compound	symmetry	functional	states at the Fermi level [per eV per atom]
Ba3InHf2O9	No. 164	DFT (r2SCAN)	0.50
Ca2Ir2B	No. 71	DFT (r2SCAN)	0.26
AuNb2S6	No. 12	r2SCAN+rVV10	0.22
Zr5TaFe4	No. 123	DFT (r2SCAN)	0.68